Computed values

SevenNet-0 (machine-learned potential) predicts that TiPbSr2O6 in I4/m has a total-energy difference E − E_P4/mmm of -49.11 meV per atom.